compound  symmetry  method  excess enthalpy over a mechanical mixture of I4/mmm V3Cu2 and I4/mmm V3Ag2 [meV atom⁻¹]
orthorhombic V3CuAg  Fmm2  PET-OMat-S (machine-learned potential)  17.78